Computed values

crystal; space group; functional; remark; heat of formation [eV/atom]; expt.
BaGe2; P-3m1; PET-OMAD-S (machine-learned potential); -; -0.55; -
WGeSi; I4mm; GGA-PBEsol; -; -0.22; -
lanthanum scandium nitride (La3ScN); Pm-3m; RPBE; -; -0.51; -
Ag2Ga3; P-3m1; LDA; doubtful: it includes the strain energy of another functional's geometry; 0.03; -
tantalum molybdenum nitride (TaMoN); R3m; PET-OMat-S (machine-learned potential); -; -0.50; -
niobium carbide (NbC); Cmcm; GGA-PBE; -; -0.27; NbC (NaCl type, Fm-3m): formation enthalpy -33 kcal/mol (298 K)
CaNi2Si2; I4/mmm; PW91; doubtful: it includes the strain energy of another functional's geometry; -0.65; -
ordered Cs0.25K0.75Br; Pm-3m; PET-OMAD-S (machine-learned potential); -; -1.83; -
titanium silicide (TiSi); Fm-3m; r²SCAN; -; -0.46; TiSi (Pnma): formation enthalpy -39.2 kcal/mol, or -0.85 eV/atom (298 K)
indium scandium nitride (In2ScN3); P-3m1; PET-OMAD-S (machine-learned potential); -; -0.57; -
intermetallic AuAg2In; P-3m1; LAK; doubtful: it includes the strain energy of another functional's geometry; 0.11; -
ordered Nb0.5Ta0.5Mo; Fm-3m; GGA-PBE; -; -0.15; -